Crystal	Case	Method	Remark	NQCC C_Q for ¹⁷O [MHz]
amorphous InGaZnO4 of low density (4.75 g/cm³)	O atom (bonded to 1 In and 2 Ga at 1.83 to 2.29 Å), defect-free, quenched sample 8	HSE06 on r2SCAN geometries	such values missed their lab check; a learned potential made the glass	-5.02